DFT results

At the PBEsol on HSE06 geometries level, a complex of a C substitutional on B and a Si substitutional on B in c-boron nitride (charge +1, spin 1/2, about Cs symmetry, nucleus: Si with 4 N at 1.63 to 1.69 Å, part of the defect, 2.84 Å from the atom with the most spin) (remark: this charge is never the stable one; the isotropic part lacks core polarization) shows an isotropic ²⁹Si hyperfine coupling a of 4.81 MHz and an axial ²⁹Si hyperfine coupling b (A∥ = a + 2b) of 0.70 MHz.
According to PBEsol on HSE06 geometries, a complex of a Sc substitutional on Si and a vanadium substitutional on Si in 4H-carborundum (4H polytype, charge +1, spin 1/2, on the quasi-cubic site of Si and the quasi-cubic site of Si, about C1 symmetry, nucleus: Si with 4 C at 1.86 to 1.88 Å, 1.86 Å from the atom with the most spin, mean of 2 alike) (remark: the isotropic part lacks core polarization) has an isotropic ²⁹Si hyperfine coupling a of 14.2 MHz and an axial ²⁹Si hyperfine coupling b (A∥ = a + 2b) of -0.66 MHz.
At the DD-PBE0 on HSE06 geometries level, a vanadium substitutional on Si in sinoite (disilicon dinitride oxide) (charge -1, spin 1, about C1 symmetry, nucleus: Si with 1 O at 1.63 Å and 3 N at 1.67 to 1.74 Å, 3.0 Å from the atom with the most spin) (remark: the isotropic part lacks core polarization) shows an isotropic ²⁹Si hyperfine coupling a of -10.4 MHz and an axial ²⁹Si hyperfine coupling b (A∥ = a + 2b) of -0.82 MHz.
According to HSE, a complex of Bi at a substitutional site and Se at a substitutional site in elemental silicon-I (charge 0, spin 1/2, about C3v symmetry, nucleus: Si with 4 Si at 2.34 to 2.36 Å, 5.79 Å from the atom with the most spin, mean of 3 alike) (remark: probably depends on the cell's size; the isotropic part lacks core polarization) has an isotropic ²⁹Si hyperfine coupling a of -19.2 MHz and an axial ²⁹Si hyperfine coupling b (A∥ = a + 2b) of -0.45 MHz.